PBEsol on HSE06 geometries run on Si, Tc on a lattice site (TcSi), charge 0, spin 1/2, about D2d symmetry, nucleus: Si with 4 Si at 2.36 Å, 7.69 Å from the atom with the most spin, mean of 4 alike (remark: another electronic state than HSE06's; not a gapped ground state in this method) finished: Voronoi spin population of the atom = 0.005 electrons